Computed values

We ran DFT (r2SCAN) on a (110) slab of Au1 Ni2 Y2 (space group Cmmm) (terminated by Y over Ni) and found that its work function is 3.00 eV.
When V<sub>Bi</sub> in GdFeO3-type BiRhO<sub>3</sub> is calculated with r2SCAN with HSE06 band edges (remark: further charges may be stable), the unpaired electrons (charge -2) is 1 and the unpaired electrons (charge -3) is 0.00.
When Si<sub>i</sub> in N2 Si1 Sr1 (space group P2<sub>1</sub>/c) is calculated with hybrid DFT (HSE06) (remark: further charges may be stable), the transition level above valence band (+4/+2) is 0.64 eV, the transition level below conduction band (+4/+2) is 3.44 eV, the transition level above valence band (+2/+1) is 2.06 eV, the transition level below conduction band (+2/+1) is 2.01 eV, the transition level above valence band (+1/0) is 2.47 eV and the transition level below conduction band (+1/0) is 1.60 eV.
When N on O's site in AgSnO(AsO4) (space group C2/c) (site 8f at 0.1 0.21 0.62, in equilibrium with the phases into which the crystal would decompose) is calculated with r2SCAN with HSE06 band edges, the formation energy with Fermi level at valence band top (charge +1) is 3.15 eV, the formation energy with Fermi level at valence band top (charge 0) is 3.75 eV and the formation energy with Fermi level at valence band top (charge -1) is 5.28 eV.